{"formula": "iridium zinc silicide Ir6Zn5Si", "sg": "Immm, no. 71", "xc": "r2SCAN", "formation energy per atom [eV atom⁻¹]": -0.3}
{"formula": "cesium potassium rhenium oxide Cs2KReO4", "sg": "I-4, no. 82", "xc": "r2SCAN", "formation energy per atom [eV atom⁻¹]": -1.8}
{"formula": "barium nickel ruthenium oxide BaNiRu2O8", "sg": "C2/m, no. 12", "xc": "r²SCAN+U", "formation energy per atom [eV atom⁻¹]": -1.4}
{"formula": "Tutton salt Cs2Cr(SO4)2·6H2O", "xc": "r²SCAN+U", "formation energy per atom [eV atom⁻¹]": -1.5}
{"formula": "strontium antimonide Sr3Sb5", "sg": "P-1, no. 2", "xc": "r²SCAN+rVV10", "formation energy per atom [eV atom⁻¹]": -0.8}
{"formula": "intermetallic TiMnRhPt", "sg": "F-43m, no. 216", "xc": "r2SCAN", "formation energy per atom [eV atom⁻¹]": -0.8}
{"formula": "ordered La3PTe1.5S0.5", "sg": "C2/m, no. 12", "xc": "r²SCAN+rVV10", "formation energy per atom [eV atom⁻¹]": -2.0}
{"formula": "CePdGe", "sg": "P63/mmc", "xc": "r2SCAN", "formation energy per atom [eV atom⁻¹]": -1.0}
{"formula": "Bi3BrSe4", "sg": "C2/m, no. 12", "xc": "r²SCAN+rVV10", "formation energy per atom [eV atom⁻¹]": -0.5}
{"formula": "intermetallic Rh14ZnAl", "sg": "P4/mmm, no. 123", "xc": "r2SCAN", "formation energy per atom [eV atom⁻¹]": -0.2}
{"formula": "scandium gallium sulfide Sc6GaS4", "sg": "Cmcm, no. 63", "xc": "r2SCAN", "formation energy per atom [eV atom⁻¹]": -1.7}
{"formula": "strontium rhodium silicide Sr2Rh12Si7", "sg": "P-6, no. 174", "xc": "r2SCAN", "formation energy per atom [eV atom⁻¹]": -0.9}
{"formula": "ordered Mg0.5Zn1.5Au", "sg": "Immm, no. 71", "xc": "r2SCAN", "formation energy per atom [eV atom⁻¹]": -0.3}
{"formula": "Eu11Zn6Sb12", "sg": "C2/m", "xc": "r²SCAN+rVV10", "formation energy per atom [eV atom⁻¹]": -1.0}
{"formula": "YBiSn2O7", "sg": "Imma", "xc": "r2SCAN", "formation energy per atom [eV atom⁻¹]": -2.2}
{"formula": "CaY5", "sg": "P4/mmm", "xc": "r2SCAN", "formation energy per atom [eV atom⁻¹]": 0.1}
{"formula": "lanthanum zinc antimonide LaZn3Sb3", "sg": "P63/mmc, no. 194", "xc": "r²SCAN+rVV10", "formation energy per atom [eV atom⁻¹]": -0.5}
{"formula": "At2GeY2", "sg": "R-3m, no. 166", "xc": "r²SCAN+rVV10", "formation energy per atom [eV atom⁻¹]": -1.3}
{"formula": "intermetallic Ca3Pt2In3", "sg": "P-62m, no. 189", "xc": "r2SCAN", "formation energy per atom [eV atom⁻¹]": -0.8}
{"formula": "C15H16O4", "sg": "P21, no. 4", "xc": "r²SCAN+rVV10", "formation energy per atom [eV atom⁻¹]": -0.2}
{"formula": "rubidium promethium fluoride RbPmF4", "sg": "Pnma, no. 62", "xc": "r2SCAN", "formation energy per atom [eV atom⁻¹]": -4.0}
{"formula": "zirconium niobium germanide ZrNb2Ge2", "sg": "P4/mbm, no. 127", "xc": "r2SCAN", "formation energy per atom [eV atom⁻¹]": -0.6}
{"formula": "intermetallic Y8PdAg2", "sg": "C2/m, no. 12", "xc": "r2SCAN", "formation energy per atom [eV atom⁻¹]": -0.2}
{"formula": "LaCm3O4Br4", "sg": "Amm2", "xc": "r²SCAN+rVV10", "formation energy per atom [eV atom⁻¹]": -3.1}